Calculated properties

crystal, theory, shortest interatomic distance to Mo at the equilibrium adsorption site (lowest in energy) [Å], height above the topmost atom of the clean surface at the most stable adsorption site [Å], Bader charge in the ground-state adsorption site [e], absolute Hirshfeld spin moment of the adatom at its most stable site [Bohr magnetons]
a single Pt adatom on Mo(100), PBEsol, 2.61, 1.19, -1.04, 0.00